First-principles data

Compound	Symmetry	System	Method	Remark	Result
rhodium aluminide	Pm3̄m, No. 221	V_Rh–H complex	PBEsol on rescaled r2SCAN geometries	not checked against measurements	base-10 logarithm of the number of vacancies per host atom needed to bind half of the hydrogen atoms at 100 °C -11.1; base-10 logarithm of the number of vacancies per host atom needed to bind half of the hydrogen atoms at 400 °C -6.2; base-10 logarithm of the number of vacancies per host atom needed to bind half of the hydrogen atoms at 800 °C -3.9
SiF* + H* → HF* + Si* on tetragonal MoSi₂ (112), Si-terminated surface	-	-	optB88-vdW//rev-vdW-DF2	the same calculation in rev-vdW-DF2 missed its lab check; the surface itself rearranges	energy barrier measured from the isolated adsorbed reactants 1.96 eV
an extra Na atom in hydrogenated amorphous silicon carbonitride (SiCN:H) with 39% H	-	charge 0, mean over cells	PBEsol on r2SCAN geometries	not checked against measurements; the glass is a bond-switching model; charge or spin leaves the guest in some cells	barrier to diffuse 10 Å from its lowest-energy site 0.80 eV
gas-phase reaction Si(CH2SiMe3)Cl3 → SiCl3 + CH2SiMe3	-	-	a collision-limit estimate on PBE0-D3(BJ)	not checked against measurements	upper limit of log10 k∞ (k∞ in s⁻¹) at 200 °C -21.8; upper limit of log10 k∞ (k∞ in s⁻¹) at 300 °C -14.4; upper limit of log10 k∞ (k∞ in s⁻¹) at 400 °C -9.2